Computed values

Q: What does PBEsol+DMFT give for a (010)-oriented surface of Fe$_{2}$P$_{2}$O$_{7}$ [P2$_{1}$/c] (t$_{film}$ = 4.9 Å)?
A: The largest long-lived d-shell local moment in the paramagnetic state is 3.897 μ_B and the largest instantaneous d-shell moment m$_{inst}$ is 3.910 μ_B.

Task: estimate the PBEsol+DMFT result for the point defect $\mathrm{Ta_{W}}$ in B2 W$_{0.5}$Mo$_{0.5}$ [Pm$\bar{3}$m] (1/16 substitution).
Answer: largest long-lived d-shell local moment in the paramagnetic state 0.014 μ_B and largest instantaneous d-shell moment m$_{inst}$ 1.715 μ_B

Task: estimate the PBEsol+DMFT result for MnAl [I41/amd].
Answer: largest long-lived d-shell local moment in the paramagnetic state 2.336 μ_B and largest instantaneous d-shell moment m$_{inst}$ 2.842 μ_B

Q: What does PBEsol+DMFT give for CaRhN [P4/mmm]?
A: The largest long-lived d-shell local moment in the paramagnetic state is 0.068 μ_B and the largest instantaneous d-shell moment m$_{inst}$ is 1.228 μ_B.

Task: estimate the PBEsol+DMFT result for the neutral point defect $\mathrm{Sn_{V}}$ in SnVS$_{4}$ [Imma] (supercell of 36 atoms).
Answer: largest long-lived d-shell local moment in the paramagnetic state 1.163 μ_B and largest instantaneous d-shell moment m$_{inst}$ 1.999 μ_B

Task: estimate the PBEsol+DMFT result for a (001)-oriented surface of Cr$_{2}$Ti$_{2}$C$_{3}$ [C2/m] (t$_{film}$ = 14.4 Å) (remark: doubtful: the result may owe much to the strain of another method's geometry).
Answer: largest long-lived d-shell local moment in the paramagnetic state 1.494 μ_B and largest instantaneous d-shell moment m$_{inst}$ 2.354 μ_B

Q: What does PBEsol+DMFT give for Hf5NiSb3 [P63/mcm]?
A: The largest long-lived d-shell local moment in the paramagnetic state is 0.066 μ_B and the largest instantaneous d-shell moment m$_{inst}$ is 1.063 μ_B.

Task: estimate the PBEsol+DMFT result for PdPt$_{4}$Fe [P4/mmm].
Answer: largest long-lived d-shell local moment in the paramagnetic state 2.608 μ_B and largest instantaneous d-shell moment m$_{inst}$ 2.839 μ_B

Q: What does PBEsol+DMFT give for the (101) surface of Co2PdNi2 [I4/mmm] (10.0 Å film)?
A: The largest long-lived d-shell local moment in the paramagnetic state is 1.753 μ_B and the largest instantaneous d-shell moment m$_{inst}$ is 1.929 μ_B.

Q: What does PBEsol+DMFT give for the neutral point defect $\mathrm{V_{S}}$ (next to 1 Cr and 2 Ta) in CrTa$_{2}$S$_{6}$ [C2/m] (supercell of 36 atoms)?
A: The largest long-lived d-shell local moment in the paramagnetic state is 2.871 μ_B and the largest instantaneous d-shell moment m$_{inst}$ is 3.156 μ_B.

Q: What does PBEsol+DMFT give for the point defect $\mathrm{Lu_{Ti}}$ (site 2 of 2) in Ni3Ti-type Pt$_{3}$Ti (1/8 substitution)?
A: The largest long-lived d-shell local moment in the paramagnetic state is 0.048 μ_B and the largest instantaneous d-shell moment m$_{inst}$ is 1.558 μ_B.

Q: What does PBEsol+DMFT give for Co$_{3}$Fe$_{2}$Ge [P$\bar{3}$m1]?
A: The largest long-lived d-shell local moment in the paramagnetic state is 2.499 μ_B and the largest instantaneous d-shell moment m$_{inst}$ is 2.725 μ_B.

Task: estimate the PBEsol+DMFT result for the neutral point defect $\mathrm{V_{Ru}}$ in RuFeLaGe$_{2}$ [I$\bar{4}$m2] (supercell of 25 atoms).
Answer: largest long-lived d-shell local moment in the paramagnetic state 1.044 μ_B and largest instantaneous d-shell moment m$_{inst}$ 2.013 μ_B

Q: What does PBEsol+DMFT give for Rb2LiCrBr6 [P-3m1]?
A: The largest long-lived d-shell local moment in the paramagnetic state is 3.164 μ_B and the largest instantaneous d-shell moment m$_{inst}$ is 3.334 μ_B.

Q: What does PBEsol+DMFT give for a (11$\bar{2}$0)-oriented surface of Ni$_{2}$Co$_{3}$ [R$\bar{3}$m] (t$_{film}$ = 3.7 Å)?
A: The largest long-lived d-shell local moment in the paramagnetic state is 1.425 μ_B, the largest instantaneous d-shell moment m$_{inst}$ is 1.822 μ_B and the m*/m$_{band}$ is 3.492.

Q: What does PBEsol+DMFT give for the point defect $\mathrm{Zn_{Co}}$ (site 1 of 2) in NiCo$_{2}$FeSe$_{6}$ [R3] (1/6 substitution)?
A: The largest long-lived d-shell local moment in the paramagnetic state is 0.878 μ_B and the largest instantaneous d-shell moment m$_{inst}$ is 1.852 μ_B.